According to PBEsol on rescaled r2SCAN geometries, an isolated [0001] wire in vacuum, 1.5 nm in diameter, of Os (#194) (54 atoms per repeat) (remark: functionals differ widely on its moments) has a highest atom-resolved magnetic moment of 0.29 μB, a lowest site magnetic moment (largest moment taken as positive) of -0.15 μB and a sum of local magnetic moments per 54-atom cell of 3.12 μB. At the r2SCAN on r2SCAN+rVV10 geometries level, a C atom (bonded to 3 H and Al; one of 2 alike) of gaseous hydridodimethylaluminium (AlHMe2) (isolated molecule) shows a ground-state q_Bader(C) of -0.73 e and a net Bader charge of the core-ionized carbon atom, core-hole charge included of -1.35 e. At the r2SCAN+rVV10 level, a wurtzite-phase GaN (0001) layer between two grounded Ti-terminated TiN (111) contacts (8 cation planes thick, rock-salt TiN strained to fit the film, abrupt single-domain model, planes counted from the interface that the polarization points away from) (remark: not checked against measurements; the electrode is strained by up to 6.6%) shows an out-of-plane polar cation–anion displacement in cation layer 1 of 0.64 Å, an out-of-plane polar cation–anion displacement in cation layer 2 of 0.65 Å, an out-of-plane polar cation–anion displacement in cation layer 3 of 0.65 Å, an out-of-plane polar cation–anion displacement in cation layer 4 of 0.65 Å, an out-of-plane polar cation–anion displacement in cation layer 5 of 0.65 Å and an out-of-plane polar cation–anion displacement in cation layer 6 of 0.65 Å. At the DFT-HSE06 level, interstitial Ni diffusion in wurtzite AlN (path: the lowest for long-range travel within one plane, charge 0) (remark: not checked against measurements) shows a lowest eigenvalue of the saddle-point elastic dipole tensor relative to the orientation-averaged ground state (positive for lattice expansion) of -2.0 eV, a middle principal value of the elastic dipole difference between the transition state and the orientational average of the ground state, positive for expansion of 2.2 eV and a largest principal value of the saddle-point elastic dipole tensor relative to the orientationally averaged ground-state dipole tensor (positive for lattice expansion) of 4.0 eV. According to DFT-HSE06, the (Ga(Al) + Va(Al)) complex in θ-Al₂O₃ (in the lowest form on its migration path) (remark: a rival form or path lies close; not checked against measurements) has a lowest principal value of the defect elastic dipole, q = -3, Fermi energy at the valence-band maximum (expansion positive) of -5.6 eV, a median eigenvalue of Pij for q = -3 and EF = Ev (positive = lattice expansion) of 9.3 eV and a largest principal value of the elastic dipole tensor in charge state -3 with the Fermi level at the VBM (positive for lattice expansion) of 14.5 eV. At the a collision-limit estimate on ωB97M(2)//PBE0-D3(BJ) level, the gas-phase reaction [CdH2]2 → 2 CdH2 (remark: not checked against measurements; the dimer is a loose pair) shows a log10 of an upper bound on the high-pressure rate constant in s⁻¹ at 200 °C of 11.7, a log10 of an upper bound on the high-pressure rate constant in s⁻¹ at 300 °C of 12.2 and a log10 of an upper bound on the high-pressure rate constant in s⁻¹ at 400 °C of 12.5. According to PBEsol + Landauer transport, Cu at the Σ7 (321)[-111] symmetric tilt grain boundary in fcc Al (substituting for Al, 0.84 solute atoms per nm²) (remark: the same calculation in r2SCAN missed its lab check on pure metals' clean boundaries; may not be converged) has a solute-induced increase in specific grain boundary resistance of 0.008 fΩ m², an areal resistance of 0.333 fΩ m², a mean reflection coefficient for electrons of 33.0 % and a Landauer–Büttiker conductance per unit area of 0.9903 ×10¹⁵ S/m². At the one-shot HSE06 on r2SCAN+rVV10 orbitals and geometries level, an unsupported 3-cation-layer slab model of the rutile (P42/mnm) GeO₂ (110) surface (bare) (remark: not checked against measurements) shows a surface formation energy (mean of both faces) of 1.1 J m⁻² and an energy relative to bulk rutile (P42/mnm) of 427.9 meV per cation. At the PBE0-D3(BJ)//ωB97X-D3(BJ) level, the gas-phase dissociative electron attachment e⁻ + SiMe2Br → SiMe2 + Br⁻ (remark: not checked against measurements) shows a minimum energy thermochemically required for the reaction at 0 K of 0.05 eV. At the HSE06 on r2SCAN+rVV10 geometries level, rock salt AlN with Zn on 4.17% of the cation sites and Ti on 4.17% of the cation sites (stress-free, one quasi-random Al44Zn2Ti2N48 cell) (remark: not checked against measurements) shows a ΔEv relative to wurtzite (anion alignment) of 0.62 eV and a shift of the conduction band minimum from its wurtzite-phase value, referenced to the anions of -0.69 eV. At the harmonic transition-state theory on RPBE//rev-vdW-DF2 level, loss of one N atom from adsorbed CH₃N to the surface, forming CH₃* and N*, on Si-terminated CoSi₂(111) (remark: the surface itself rearranges; a lower minimum than the products' lies just after the saddle) shows a log10 of the reverse rate coefficient in s⁻¹ per surface site at 300 °C, for unit coverages of the reacting species of -4.1. At the transition-state theory on optB88-vdW//r2SCAN+rVV10 level, tetrakis(dimethylamido)hafnium adsorbed on a full inhibitor layer of acetic acid (bound by AcOH + OH* → C2H3O2* + H2O; 4.5 per nm²), less one molecule per cell, on hydroxylated (1̄11) surface of monoclinic ZrO₂, with 4.5 bridging OH groups per nm² (1.33 nm² cell, gas at 10 Pa) (remark: not checked against measurements; with estimated vibrations) shows a log10(equilibrium coverage) of the molecularly adsorbed species at 250 °C, as a fraction of sites and with reactions neglected of -10.0.